Computed values

The reaction SiHCl3(g) → SiHCl2* + Cl* (dissociative adsorption) at the two atoms of one dimer (bare Si and bare Si) on bromine-passivated (2×1) reconstruction of the silicon (001) surface, outside the reaction site (in-plane supercell area 2.36 nm²) was studied in rev-vdW-DF2//r2SCAN+rVV10 (remark: r2SCAN+rVV10 missed its lab check on barriers), where its activation energy from the adsorbed state equals 0.31 eV, its relative energy of the transition state (zero = separated reactants) equals -0.25 eV, its reverse barrier equals 1.53 eV and its maximum uphill energy along the reaction pathway, from any state to any later one equals 0.31 eV. Within rev-vdW-DF2//r2SCAN+rVV10, the reaction O-H* + Hf(MeCp)2Me(OMe) → O-Hf(MeCp)2(OMe)* + CH4 (first ligand exchange) on hydroxylated α-cristobalite SiO₂(101) with 4.9 single silanols per nm² (in-plane supercell area 1.63 nm²) (remark: r2SCAN+rVV10 missed its lab check on barriers; a higher saddle may lie on the way) is found to have an activation energy from the adsorbed state of 0.94 eV, a relative energy of the transition state (zero = separated reactants) of -0.10 eV, a backward barrier from the adsorbed products of 2.27 eV and an overall kinetic barrier for reaction and desorption (largest cumulative climb between any state and a later one) of 0.94 eV.